Calculated properties

Crystal & Space group & Case & Theory & Remark & Result \\
\hline
clean NiAl(110) & - & ordered monolayer of the thiol C7H8S (R-SH → RS* + ½ H2, R = benzyl) & r²SCAN+rVV10 on rev-vdW-DF2 geometries & not checked against measurements; a small difference, which magnifies errors & differential reaction energy per molecule from 3.46 to 4.33 molecules/nm² (negative = favorable) -1.9 eV \\
α-quartz SiO2(10-10) with a vicinal silanol density of 7.6 nm⁻² & - & band of the bend of OH bonded to Si (one mode per cell) at the reacting site before the step O-H* + SiMe3(NMe2) → O-SiMe3* + HNMe2, 1.3 nm² cell & HSE06-D3(BJ) & not checked against measurements & IR intensity per cell with the field normal to the surface 18 km/mol \\
2H-MoS2 & - & defect pair of Re substituting for Mo and a Mo vacancy, 2H polytype, at the measured lattice, charge -1, atom: S with 2 Mo at 2.34 to 2.38 Å, 2.5 Å from the defect & DFT-r2SCAN & - & S Bader charge q (ground state) -0.59 e; S Bader charge variation ΔQ with respect to the perfect lattice 0.03 e \\
ordered Hf0.5Zr0.5O2 & Pc & defect pair of La substituting for Hf and Mg substituting for Hf, an ordered alloy, in its lowest form at each charge & DD-r²SCAN & the pair may not be bound; not checked against measurements & Ω_rel for q = -3 with EF at the valence-band maximum 16.4 Å3; relaxation volume for q = -3, EF at the CBM 9.9 Å3; sensitivity of the defect formation energy to biaxial tensile strain in the (001) plane, charge state -3, electron chemical potential at the VBM -278 meV/%; first derivative of the defect formation energy with respect to tensile strain, [100] uniaxial stress, q = -3, Fermi level pinned at the top of the valence band -2 meV/% \\
amorphous Al2O3 film on amorphous InGaZn4O7 & - & O atom (bonded to 1 O at 1.45 Å, 1 Zn at 2.06 Å and 2 In at 2.24 to 2.27 Å; 3.5 Å from the defect's centre; 5.2 Å into the amorphous InGaZn4O7 from the interface) at interstitial O (charge 0; 2.5 Å into the amorphous InGaZn4O7 from the interface) in a stack & HSE06 ΔSCF & atoms' shifts narrowly missed their lab check; one small model of the interface; includes a wider rearrangement of the stack; atoms move off their sites & EB(O 1s, with defect) − EB(O 1s, same atom without defect) 3.00 eV \\
bare, unpassivated (001) surface of the monoclinic polymorph of HfO2 & - & C atom (bonded to 3 H and N; one of 2 alike) of intact adsorbed HNMe2, coverage 0.95 per nm² & PBEsol ΔSCF on r²SCAN+rVV10 geometries & its lab check passed, but had no case like this; the surface is metastable, as it has a lower form & EB(C 1s) (adsorbate-free surface E_vac = 0, calibrated to one experimental line) 291.47 eV \\
Ir(MeCp)(cod) adsorbed on Ir(211) precovered with 1.1 (MeCp) per nm² & - & 1.82 nm² cell, cod: 1,5-cyclooctadiene & r²SCAN+rVV10//rev-vdW-DF2 & the same calculation in rev-vdW-DF2 missed its lab check on clean surfaces; an adsorbate's ring lies on the surface, and has nearly left its metal & E_ads (negative if bound) -4.35 eV \\
nitrogen interstitial (N_i) in the vicinity of the Si(001)–SiO2 interface (structural model 2) & - & 1.3 Å into the Si from interface 1, bonded to 3 Si at charge +1, bonded to 3 Si at charge -1 & DFT-HSE06 & one site in one model; the defect moves or rebonds away from this site; this method missed its lab check & A_iso(29Si) of the atom with the highest spin population, q = 0 -115.1 MHz \\
Mg on Ga's site with added H near the interface of amorphous HfO2 on amorphous InGa3Zn2O8 & - & 2.9 Å into the amorphous InGa3Zn2O8 from interface 1 & DFT-HSE06 & one site in one model; a metastable level; involves a charge at which the stack's own anions bond to each other; its depth differs with its charge; this method missed its lab check & +2/+1 trap level above the valence band edge of amorphous InGa3Zn2O8 1.38 eV \\
rutile TiO2 & P42/mnm & Pt on Ti's site, charge +1, spin 1/2, about C1 symmetry, nucleus: O with 2 Ti at 1.94 to 2.02 Å and 1 Pt at 1.97 Å, 2.76 Å from the atom with the most spin & r²SCAN on HSE06 geometries & in a test radical the isotropic part was over 25% off the all-electron value & isotropic hyperfine parameter a for ¹⁷O -2.70 MHz; electron–nuclear dipolar coupling constant T for ¹⁷O (A∥ = A_iso + 2T) -5.31 MHz \\
O vacancy near the o-Hf0.5Zr0.5O2(100)/a-Al2O3 interface & - & 1.0 Å into the amorphous Al2O3 from interface 2, at a site bonded to 2 Al + 1 Zr & TASK & one site in one model; a lower structure may be missing; the same calculation in HSE06 missed its lab check & Et − EV (+2/+1, o-Hf0.5Zr0.5O2) 2.96 eV \\
H-free amorphous silicon oxycarbide with 9 at.% C (Si42C10O64 model) & - & reaction Si-O + H2S → Si-SH + H-O of one molecule with one Si-O bond, at one 1.67 Å bond picked for a low transition state and for a low product, with the attacked Si bonded to 4 O, and the leaving O to 2 Si at an angle of 133° to the bond & transition-state theory on r²SCAN+rVV10 & not checked against measurements; the glass is a bond-switching model; no tunnelling or back reaction & log10 prefactor (s⁻¹, incl. ZPE term, 900 °C) 11.3 \\
Ni3Si & Pm-3m & added Ta atom, having taken the site of one Ni, which it pushed off & DFT-r2SCAN & - & QTAIM atomic charge q(Ta) 1.40 e; Ta magnetic moment 0 Bohr magnetons; relaxation volume 27.6 Å3; nearest Ta–Ni separation 2.51 Å; nearest Ta–Si separation 2.67 Å \\
the reaction AlHF* → AlH* + F* on Al-terminated Ni2Al3(10-11) & - & - & rev-vdW-DF2 & - & dTS(Al-F), breaking bond 2.65 Å; rigid-slab imaginary frequency at the first-order saddle point, given as a positive number 68 cm^-1; net Bader charge of the adsorbate at the transition state -0.55 e; ZPE(TS) − ZPE(reactant state) -0.03 eV \\
Nb & Im-3m & substitutional Ir & optB86b-vdW on r²SCAN geometries & not checked against measurements & E_sol(Ir) vs. bulk Ir -1.80 eV \\
gaseous GaCl2(NEt2) & - & name: dichloro(diethylamido)gallium & binary-encounter-Bethe (BEB) theory on G0W0 levels//ωB97X-D3(BJ) & this method missed its lab check & total electron-impact ionization cross section at the peak 23.1 Å² \\
fourth TS on the aqueous pathway for HF2⁻-induced Si–O bond cleavage in the SiF3–OSiH3 cluster representing SiO2 & - & 6 further explicit waters, etchant at 1 mol/L, associative path; at this point: Si-O breaks & B3LYP-D4/C-PCM & - & length of the Si–O bond to the leaving group 3.271 Å; imaginary-mode frequency νi (magnitude) 31 cm^-1 \\
amorphous GaZnO_x (Ga/Zn = 1/5) & - & Zn atom (bonded to 5 O and 1 H; to 5 O without the defect; 1.71 Å from the defect) at interstitial H (charge -1; as H on metal; nearest metals Zn at 1.6 Å, Zn at 1.7 Å, Zn at 2.7 Å, Zn at 2.9 Å and Zn at 3.0 Å) & HSE06 on r²SCAN geometries & such values missed their lab check; a learned potential made the glass; usually not the lowest form at this charge; includes a lasting rearrangement of the glass & ⁶⁷Zn quadrupolar coupling constant C_Q -12.5 MHz \\
wurtzite ZnO & P63mc & Tc on Zn's site, charge +2, spin 1/2, about Cs symmetry, nucleus: Tc with 5 O at 1.84 to 2.15 Å, part of the defect and with the most spin & PBEsol on HSE06 geometries & the ground state is unsure & Voronoi atomic spin population ρ 0.809 electrons \\
bare InP(110) & - & F atom (bonded to P of the surface; one of 2 alike) of reacted NF3 (split into N (on In and P), 2 × F (on P) and F (on In)), coverage 0.68 per nm² & PBEsol ΔSCF on r²SCAN+rVV10 geometries & not checked against measurements; other products may be lower & ΔBE(F 1s) vs. F bonded to N in NF3(g) -3.90 eV \\
CoSi2 & Fm-3m & randomly placed F atoms on Co sites, 2.9 per 100 lattice sites, or 9% of the Co sites & DFT-PBEsol & many defects may have changed form on relaxing; not fully relaxed & DOS at EF 0.28 states/(eV atom) \\
gas-phase dissociation BMe2(tBu) → BMe(tBu) + CH3 & - & - & PBE0-D3(BJ)//ωB97X-D3(BJ) & not checked against measurements & 0 K bond dissociation energy 4.27 eV \\
H loss from SiH2Cl2* to give SiHCl2* and H* on the Si-terminated (110) facet of Mo3Si already carrying 8.9 Si adatoms per nm² & - & 1.35 nm² cell & RPBE//rev-vdW-DF2 & the reactant is unbound in this method, so this means little & barrier height from the adsorbed reactant to the transition state 0.61 eV \\
gas-phase ion-pair formation e⁻ + WHEt5 → WEt5⁺ + H⁻ + e⁻ & - & - & r²SCAN-D4//ωB97X-D3(BJ) & not checked against measurements & thermodynamic threshold (T = 0 K) 7.30 eV \\